Calculated properties

[harmonic transition-state theory on r2SCAN+rVV10//rev-vdW-DF2] reaction SiHCl3* → SiCl3* + H* on Si-terminated tetragonal MoSi2(112) precovered with 3.6 (Cp) per nm², 1.65 nm² surface supercell (remark: the same calculation in rev-vdW-DF2 missed its lab check on clean surfaces' barriers; the barrier may be too high, as the path starts above the reactants' lowest state; the layer rearranges into a higher form than its reference, and a lower one may exist; the search may have missed a lower arrangement of the layer; the barrier may be too low, as DFT didn't follow the whole path; may be too fast, as any rise to the separated fragments isn't counted): log10 of the forward rate constant in s⁻¹ (200 °C) = -7.1, log10 of the forward rate constant in s⁻¹ (300 °C) = -3.7, log10 of the forward rate constant in s⁻¹ (400 °C) = -1.3, log10 of the reaction probability per collision from the gas (300 °C, if the layer doesn't block it) = -16.9
[harmonic transition-state theory on r2SCAN+rVV10//rev-vdW-DF2] decomposition of SiCl₄* to SiCl₃* + Cl* over Co/Si-terminated CoSi(100) in the presence of coadsorbed CH₂CHCH₂ (3.4 nm⁻²), 1.17 nm² surface supercell (remark: the same calculation in rev-vdW-DF2 missed its lab check on clean surfaces' barriers; the energy of spin polarization is rev-vdW-DF2's; the layer rearranges into a higher form than its reference, and a lower one may exist; the slab's lower magnetic state isn't used; may be too fast, as any rise to the separated fragments isn't counted): log10 of the forward rate constant in s⁻¹ (200 °C) = 0.3, log10 of the forward rate constant in s⁻¹ (300 °C) = 2.4, log10 of the forward rate constant in s⁻¹ (400 °C) = 4.0, log10 of the reaction probability per collision from the gas (300 °C, if the layer doesn't block it) = -9.9
[harmonic transition-state theory on optB88-vdW//rev-vdW-DF2] reaction ScBr3* + SiH3* → ScBr2* + SiH3Br* on Sc/Si-terminated ScSi(010) (axes c < a < b) (remark: the same calculation in rev-vdW-DF2 missed its lab check on barriers; no saddle, and the path may rise further): log10 of the forward rate constant in s⁻¹ (200 °C, per site at unit coverages) = -9.8, log10 of the forward rate constant in s⁻¹ (300 °C, per site at unit coverages) = -6.1, log10 of the forward rate constant in s⁻¹ (400 °C, per site at unit coverages) = -3.4, log10 of the backward rate constant in s⁻¹ (300 °C, per site at unit coverages) = 9.7
[harmonic transition-state theory on optB88-vdW//rev-vdW-DF2] CH₂CCH₂* dissociating to CH₂CCH* + H* on Al/Cu-terminated η2-CuAl(001) (b < c < a) (remark: the same calculation in rev-vdW-DF2 missed its lab check on barriers): log10 of the forward rate constant in s⁻¹ (200 °C) = -3.1, log10 of the forward rate constant in s⁻¹ (300 °C) = -0.2, log10 of the forward rate constant in s⁻¹ (400 °C) = 1.8, log10 of the backward rate constant in s⁻¹ (300 °C, per site at unit coverages) = 5.4, log10 of the reaction probability per collision from the gas (300 °C) = 0.0
[harmonic transition-state theory on optB88-vdW//rev-vdW-DF2] surface reaction cyclo[CCHCHCHCH]* → CHCHCHCCH* over the Co/Si-terminated (110) plane of CoSi₂ (remark: the same calculation in rev-vdW-DF2 missed its lab check on barriers; the saddle is mainly another motion than the bond's breaking): log10 of the forward rate constant in s⁻¹ (200 °C) = 1.5, log10 of the forward rate constant in s⁻¹ (300 °C) = 3.5, log10 of the forward rate constant in s⁻¹ (400 °C) = 5.0, log10 of the backward rate constant in s⁻¹ (300 °C) = -0.1
[harmonic transition-state theory on r2SCAN+rVV10//rev-vdW-DF2] the reaction TaF5* → TaF4* + F* on Si-terminated TaSi2(10-12) precovered with 7.9 Cl per nm², 1.53 nm² cell (remark: the same calculation in rev-vdW-DF2 missed its lab check on clean surfaces' barriers; the surface itself rearranges; the layer rearranges into a lower form than its reference; counts from the reactant's rearranged layer; the top may be too high, as its layer is in a higher form than the reactant's; may include a further rebuilding of the surface; may be too fast, as any rise to the separated fragments isn't counted): log10 of the forward rate constant in s⁻¹ (200 °C) = -7.8, log10 of the forward rate constant in s⁻¹ (300 °C) = -4.4, log10 of the forward rate constant in s⁻¹ (400 °C) = -2.1
[harmonic transition-state theory on rev-vdW-DF2] reaction Ru(CH2CHCHCH2)(PhEt)* → Ru(CH2CHCHCH)(PhEt)* + H* on Ru(0001) precovered with 5.0 O per nm², 1.59 nm² cell, PhEt: ethylbenzene (remark: this method missed its lab check on clean surfaces' barriers; a pose with a barely broken bond is lower; an adsorbed state may be short-lived; may be too fast, as any rise to the separated fragments isn't counted): log10 of the forward rate constant in s⁻¹ (200 °C) = 7.7, log10 of the forward rate constant in s⁻¹ (300 °C) = 8.7, log10 of the forward rate constant in s⁻¹ (400 °C) = 9.4
[harmonic transition-state theory on optB88-vdW//rev-vdW-DF2] the reaction RuF5* + H* → RuF4* + HF* on Al-terminated RuAl(100) precovered with 14.9 H per nm², 1.07 nm² cell (remark: the same calculation in rev-vdW-DF2 missed its lab check on clean surfaces' barriers; the layer rearranges into a higher form than its reference, and a lower one may exist; only an estimate, as no saddle converged; may be too fast, as any rise to the separated fragments isn't counted): log10 of the forward rate constant in s⁻¹ (200 °C, per site at unit coverages) = -14.9, log10 of the forward rate constant in s⁻¹ (300 °C, per site at unit coverages) = -9.9, log10 of the forward rate constant in s⁻¹ (400 °C, per site at unit coverages) = -6.4
[harmonic transition-state theory on optB88-vdW//rev-vdW-DF2] reaction Ir(MeCp)(chd)* + H* → Ir(chd)* + MeCpH* on Ir(211), MeCpH: 1-methylcyclopentadiene, chd: 1,3-cyclohexadiene (remark: the same calculation in rev-vdW-DF2 missed its lab check on barriers; an adsorbate's ring lies on the surface, and has nearly left its metal; the saddle is only one stage's, and another may be higher; DFT didn't follow the whole path): log10 of the forward rate constant in s⁻¹ (200 °C, per site at unit coverages) = -11.4, log10 of the forward rate constant in s⁻¹ (300 °C, per site at unit coverages) = -7.2, log10 of the forward rate constant in s⁻¹ (400 °C, per site at unit coverages) = -4.3
[harmonic transition-state theory on r2SCAN+rVV10//rev-vdW-DF2] reaction Cu(P(CH3)3)(acac)* → Cu(P(CH3)3)* + acac* on Al/Cu-terminated θ-CuAl2(101), acac: acetylacetonate (remark: the same calculation in rev-vdW-DF2 missed its lab check on barriers; no saddle, as the path falls straight to the products): log10 of the forward rate constant in s⁻¹ (200 °C) = 12.6, log10 of the forward rate constant in s⁻¹ (300 °C) = 12.5, log10 of the forward rate constant in s⁻¹ (400 °C) = 12.4, log10 of the backward rate constant in s⁻¹ (300 °C, per site at unit coverages) = 1.6, log10 of the reaction probability per collision from the gas (300 °C) = 0.0
[harmonic transition-state theory on rev-vdW-DF2] decomposition of adsorbed Mo(CH₃)F₅ to adsorbed MoF₅ and adsorbed CH₃ on the Mo(111) surface (remark: this method missed its lab check on barriers; a lower path, on which other bonds change too, may exist; only an estimate, as no saddle converged): log10 of the forward rate constant in s⁻¹ (200 °C) = 1.3, log10 of the forward rate constant in s⁻¹ (300 °C) = 3.3, log10 of the forward rate constant in s⁻¹ (400 °C) = 4.7, log10 of the backward rate constant in s⁻¹ (300 °C, per site at unit coverages) = -5.7
[harmonic transition-state theory on r2SCAN+rVV10//rev-vdW-DF2] PO* + * → O* + P* on Rh(100), with * a surface site (remark: the same calculation in rev-vdW-DF2 missed its lab check on barriers): log10 of the forward rate constant in s⁻¹ (200 °C) = -4.3, log10 of the forward rate constant in s⁻¹ (300 °C) = -1.4, log10 of the forward rate constant in s⁻¹ (400 °C) = 0.7, log10 of the backward rate constant in s⁻¹ (300 °C, per site at unit coverages) = -2.1